Q: What does HSE06 hybrid DFT give for the (001) surface of Sr5As2OS in P4/mmm (ending in Sr over As, from the bulk band edges)?
A: The electron affinity is 1.5 eV.

Q: What does HSE06 hybrid DFT give for BiIrSe(210) in P2_13 (terminated by a half-occupied layer of Ir, with Bi2Se2 beneath, from the bulk band edges)?
A: The electron affinity is 3.8 eV.

Q: What does r2SCAN meta-GGA give for Lu5Ru2O12(001) in C2/m (terminated by a half-occupied layer of Ru, with 2 O beneath, from the bulk band edges)?
A: The electron affinity is 5.4 eV.

Q: What does r2SCAN meta-GGA give for N-niobium pentoxide(20-1) (terminated by O (out of NbO), with Nb (out of NbO2), 2 O (out of NbO2), Nb (out of NbO) and 2 O beneath, from the bulk band edges)?
A: The electron affinity is 4.2 eV.
As measured, Nb2O5 (phase not stated) has an electron affinity of 4.25 eV.

Task: estimate the r2SCAN meta-GGA result for NaCdVO4(010) in Cmcm (terminated by 2 O, with Na beneath, from the bulk band edges).
Answer: electron affinity 3.9 eV

Q: What does HSE06 hybrid DFT give for Mg5SeS4(112) in I4/mmm (MgSe-terminated, with MgS beneath, from the bulk band edges)?
A: The electron affinity is 2.4 eV.

Q: What does r2SCAN+U+rVV10 give for Mn(OH)Cl(100) in Pnma (OHCl-terminated, with Mn beneath, from the bulk band edges)?
A: The electron affinity is 2.5 eV.

Q: What does r2SCAN meta-GGA give for sodium chloride(210) (NaCl-terminated, with NaCl beneath, from the bulk band edges)?
A: The electron affinity is 1.1 eV.
In experiments on NaCl (rock salt, Fm-3m), the electron affinity is 0.5 eV (single crystal, from lowering of Na work function at Na colloids in NaCl, photoconductivity versus photoemission threshold).

Task: estimate the r2SCAN+rVV10 result for BaCdSbF(102) in P4/nmm (CdF-terminated, with Sb beneath, from the bulk band edges).
Answer: electron affinity 3.1 eV

Task: estimate the r2SCAN meta-GGA result for Ag2SbBS4(110) in Pmn2_1 (Sb-terminated, with S beneath, from the bulk band edges).
Answer: electron affinity 3.9 eV

Q: What does HSE06 hybrid DFT give for the (20-1) surface of Cu2ZnGeTeS3 in Cm (ending in Zn over 2 S, from the bulk band edges)?
A: The electron affinity is 4.8 eV.

Q: What does HSE06 hybrid DFT give for aluminum thiophosphate(001) in P222 (terminated by 2 S, with AlP and 2 S beneath, from the bulk band edges)?
A: The electron affinity is 3.1 eV.

Q: What does HSE06 hybrid DFT give for BiInTe(100) in Pnma (InTe-terminated, with Bi beneath, from the bulk band edges)?
A: The electron affinity is 4.5 eV.

Task: estimate the HSE06 hybrid DFT result for a (103) slab of Hg-1212 (Hg1212) (terminated by a half-occupied layer of CaHg, with CuO beneath, from the bulk band edges).
Answer: electron affinity 2.3 eV

Q: What does HSE06 hybrid DFT give for Ca5AgO6(111) in C2/m (Ca2O2-terminated, with CaAgO2 beneath, from the bulk band edges)?
A: The electron affinity is 2.6 eV.

Q: What does r2SCAN+rVV10 give for Bi2AlSe2BrCl4(010) in P-1 (Cl-terminated, with a half-occupied layer of Br and Bi beneath, from the bulk band edges)?
A: The electron affinity is 5.2 eV.

Task: estimate the HSE06 hybrid DFT result for Ba2Gd2O5(100) in P4mm (Ba2O2-terminated, with Gd2O3 beneath, from the bulk band edges).
Answer: electron affinity 0.5 eV

Q: What does HSE06 hybrid DFT give for Zr2Ni2GaBi(101) in I-42d (ZrBi-terminated, with Ni and ZrGa beneath, from the bulk band edges)?
A: The electron affinity is 3.8 eV.

Q: What does r2SCAN meta-GGA give for melilite-type Ba2CuGe2O7(201) (O-terminated, with O, O, O, Ge, Ge and Ba2O beneath, from the bulk band edges)?
A: The electron affinity is 4.8 eV.

Q: What does HSE06 hybrid DFT give for Rb2CrF5(101) in Pnma (Rb-terminated, with 2 F beneath, from the bulk band edges)?
A: The electron affinity is 1.0 eV.

Task: estimate the r2SCAN+rVV10 result for Tl2HfSe3(100) in P2_1/m (Tl-terminated, with Se beneath, from the bulk band edges).
Answer: electron affinity 3.0 eV

Q: What does r2SCAN meta-GGA give for olivine-type calcium orthogermanate(110) (GeO-terminated, with 2 O and O beneath, from the bulk band edges)?
A: The electron affinity is 2.3 eV.

Task: estimate the HSE06 hybrid DFT result for MgHgCd2S4(110) in I-42m (Cd2S2-terminated, with MgHgS2 beneath, from the bulk band edges).
Answer: electron affinity 4.5 eV

Q: What does r2SCAN meta-GGA give for BeGeAsP(110) in I2_12_12_1 (As-terminated, with BeGe beneath, from the bulk band edges)?
A: The electron affinity is 4.3 eV.